α-lithium oxide(111), film thickness 13.2 Å | GGA-PBEsol | conduction band minimum below the vacuum level: 0.9 eV
Ge₂Si(112̄0) [#156], H-passivated thin film, t = 7.9 Å | r²SCAN | conduction band minimum below the vacuum level: 3.2 eV
Hg2SSe [Cm], (010) surface, 10.6 Å film | HSE | conduction band minimum below the vacuum level: 4.5 eV
PtSnS₄ [#10], isolated sheet, 1L | rev-vdW-DF2 | conduction band minimum below the vacuum level: 5.1 eV